Computed values

hexagonal Pt6TiSi2 (platinum titanium silicide) (P-6, no. 174) was studied in PET-OMat-S (machine-learned potential), where its E_f equals -0.65 eV per atom. Within RPBE, tetragonal ZnSnO2 (zinc tin oxide) (P4mm, no. 99) (remark: doubtful) is found to have a directional harmonic mean hole mass ⟨1/mh*⟩⁻¹ of 1.098 m_0. rutile (titania) (under biaxial strain of +3% in the (100) plane, other dimensions fixed) was studied in GGA-PBE (remark: without LO-TO splitting), where its highest phonon wavenumber at q = 0 (without LO–TO splitting) equals 707 cm^-1. In the lab, unstrained TiO2 (rutile, P42/mnm) shows a highest zone-centre phonon of 826 cm⁻¹ (B2g, highest Raman-active mode). rhombohedral AlCuSSe (R3m, no. 160) was studied in HSE06 hybrid DFT (remark: doubtful: the step to a band edge, which was taken from another method's bands, may not hold here), where its calculated minimum vertical band gap equals 1.378 eV.